{"formula": "gas-phase reaction CH3CH(OH)CH2NCH2 → CH2CHCH2NCH2 + H2O", "xc": "transition-state theory on PBE0-D3(BJ) with Lindemann falloff", "remark": "the same calculation in ωB97M-V missed its lab check on main-group rates", "lg(k/s⁻¹) at 300 °C in 100 Pa of N2": -11.3}
{"formula": "V_O–2H complex in low-density a-InGaZnO4 (5.24 g/cm³)", "case": "mean of the values at the individual sites", "xc": "HSE06 + transition-state theory with r2SCAN prefactors", "remark": "a learned potential made the glass; not checked against measurements", "lg(k/s⁻¹) for the lowest-barrier H jump from metal to metal at 100 °C in charge state 0": 2.7, "lg(k/s⁻¹) for the lowest-barrier H jump from metal to metal at 250 °C in charge state 0": 5.6, "lg(k/s⁻¹) for the lowest-barrier H jump from metal to metal at 400 °C in charge state 0": 7.2}
{"formula": "Ru(0001), with a full layer of H in fcc hollows", "case": "N atom (bonded to 2 H and C, and to Ru of the surface) of intact adsorbed BuNH2, coverage 0.99 per nm²", "xc": "r2SCAN ΔSCF on r2SCAN+rVV10 geometries", "remark": "not checked against measurements", "core-level N 1s binding-energy shift (relative to N bonded to 2 H and C in gaseous BuNH2, after adding the adsorbate-free surface's work function) [eV]": -0.42, "initial-state part of the N 1s shift (relative to N bonded to 2 H and C in gaseous BuNH2, after adding the adsorbate-free surface's work function) [eV]": 2.56, "final-state (screening) part of the N 1s shift (relative to N bonded to 2 H and C in gaseous BuNH2, after adding the adsorbate-free surface's work function) [eV]": -2.98}
{"formula": "amorphous SiO2 (densified)", "case": "one Xe atom, single-cell bottleneck in a ring containing 8 silicon and 8 oxygen atoms, center-to-nearest-atom distance 1.69 Å in the pristine glass, closest approach 2.70 Å between Xe and O, evaluated at the transition state", "xc": "r2SCAN+rVV10", "remark": "the glass is a bond-switching model", "atoms-in-molecules (AIM) charge on xenon [e]": 0.08, "greatest distance moved by any atom of the glass [angstrom]": 1.05, "host strain energy [eV]": 2.01, "strain energy remaining after removal of the gas [eV]": 0.08}
{"formula": "hydroxylated monoclinic HfO2(-111), with 2.3 terminal OH and 2.3 bridging OH per nm²", "case": "band of the antisymmetric Hf-O stretch of O bonded to three Hf (mixed with the skeletal bend at Hf bonded to Cl and six O; one mode per cell) at the reacting site before the step O-H* + O-HfCl3* → (O)2HfCl2* + HCl (earlier: HfCl4 binds at O-H and loses Cl as HCl), 1.3 nm² cell", "xc": "DFT (PBEsol)", "mean length of the bonds involved in the stretch [angstrom]": 2.021}
{"formula": "second transition state in the aqueous cleavage of the Si-Si bond of SiH3-SiH3 (a cluster model of silicon) by water (helped by ethylenediamine)", "case": "3 further explicit waters, etchant at 1 mol/L, associative path; at this point: Si-Si breaks", "xc": "B3LYP-D4/C-PCM", "d(Si–Si) for the bond to the leaving group [angstrom]": 2.739, "imaginary frequency magnitude [1/cm]": 105}
{"formula": "the gas-phase dissociative ionization e⁻ + Ru(EtCp)Et(CO) → Ru(EtCp)Et⁺ + CO + 2 e⁻", "xc": "ωB97M-V//ωB97X-D3(BJ)", "remark": "not checked against measurements", "thermochemical threshold at 0 K [eV]": 8.42}
{"formula": "beta-trisilicon tetranitride", "sg": "P63/m", "case": "averaged over crystallographic directions", "xc": "PBEsol (partly with r2SCAN force constants) + Boltzmann transport (3- and 4-phonon scattering)", "remark": "the same calculation in r2SCAN missed its lab check; this method makes the pure crystal's conductivity far too high", "lattice thermal conductivity at 300 K without isotope scattering [W m-1 K-1]": 170}
{"formula": "SiCl4 adsorbed on the silicon-terminated (112) face of tetragonal MoSi2 already covered with 12.1 oxygen atoms per square nanometer", "case": "1.24 nm² surface supercell", "xc": "RPBE//rev-vdW-DF2", "remark": "the same calculation in rev-vdW-DF2 missed its lab check on clean surfaces; the surface itself rearranges; the layer has a lower arrangement that the search missed; may include a further rebuilding of the surface", "adsorption energy (negative values indicate binding) [eV]": 0.27, "change in E_ads with respect to the pristine surface (positive = less strongly bound) [eV]": 0.04}
{"formula": "cleavage of the Si–O bond by aqueous F⁻ in the Si(OH)3-OSi(OH)3 cluster model of SiO2", "case": "1 M etchant, 6 more waters treated explicitly, associative channel", "xc": "ωB97M-V/SMD//B3LYP-D4", "remark": "this method missed its lab check", "free energy of activation ΔG_act (25 °C, max. rise from reactants or any prior minimum) [kJ mol⁻¹]": 53.9, "log10 k (Eyring, per bond, k in s⁻¹, 25 °C, 1 M etchant)": 3.3, "log_10 of the per-bond second-order Eyring rate constant (M⁻¹ s⁻¹) at 25 °C in the dilute limit": 6.8}
{"formula": "Cl in place of one N atom 0.8 Å below the N-terminated ε-TaN(10-11) surface", "case": "Cl moves off-site on relaxation", "xc": "rev-vdW-DF2", "remark": "this method missed its lab check on pure metals; metastable, as the impurity lies lower away from the site", "substitution energy (Cl taken from gaseous HCl minus ½ H2, N returned to gaseous NH3 minus 3/2 H2) [eV]": -0.06, "segregation energy E_seg with respect to the same type of site at a depth of 4.8 Å (negative if this site is favoured) [eV]": -5.75}
{"formula": "4H-carborundum", "case": "silver interstitial, total spin moment of 1 μB in the 0 charge state and 0 μB in the -1 charge state, with a metastable structure in the 0 charge state", "xc": "HISS", "remark": "one charge is never the lowest (negative U); such values missed their lab check", "lattice relaxation energy in charge state 0, starting from the relaxed structure of charge state -1 [eV]": 0.49, "Huang–Rhys factor in charge state 0, starting from the geometry of charge state -1": 7.7, "ħω_eff, charge state q = 0, along the 0/-1 configuration coordinate [meV]": 57, "lattice relaxation energy in charge state -1, starting from the relaxed structure of charge state 0 [eV]": 0.46, "Huang–Rhys factor in charge state -1, starting from the geometry of charge state 0": 7.0, "ħω_eff, charge state q = -1, along the 0/-1 configuration coordinate [meV]": 59}